Computed values

1. Co [P63/mmc, No. 194], decohesion at a (0001) layer of tellurium atoms substituting for cobalt, tellurium sheet concentration 4.78/nm², equivalent to 1 in every 4 primitive planar cells, neutral supercell, split at an interlayer distance of 1.98 Å: RPBE on rescaled PBEsol geometries (remark: the same calculation in PBEsol missed its lab check) change in relaxed cleavage energy per tellurium atom (energy of segregation from the crystal to the cleaved surface, negative means embrittlement) -2.67 eV, relative change in relaxed work of separation with respect to the pure crystal -51.4 %
2. Si [Fd-3m, No. 227], decohesion at a (111) layer of tellurium atoms substituting for silicon, tellurium sheet concentration 1.95/nm², equivalent to 1 in every 4 primitive planar cells, neutral supercell, split at an interlayer distance of 2.36 Å: r2SCAN+rVV10 on r2SCAN geometries (remark: not checked against measurements; may depend on the slab's thickness; less certain, as the guest may lift the face's reconstruction) change in relaxed cleavage energy per tellurium atom (energy of segregation from the crystal to the cleaved surface, negative means embrittlement) -2.92 eV, relative change in relaxed work of separation with respect to the pure crystal -27.7 %, ideal work of separation to form two relaxed surfaces 2.39 J m-2
3. Al [Fm-3m, No. 225], decohesion at a (111) layer of tellurium atoms substituting for aluminum, tellurium sheet concentration 3.63/nm², equivalent to 1 in every 4 primitive planar cells, neutral supercell, split at an interlayer distance of 2.30 Å: PBEsol on rescaled r2SCAN geometries (remark: the same calculation in r2SCAN missed its lab check; the guests' form in the crystal is probably only metastable) change in relaxed cleavage energy per tellurium atom (energy of segregation from the crystal to the cleaved surface, negative means embrittlement) -1.90 eV, relative change in relaxed work of separation with respect to the pure crystal -55.6 %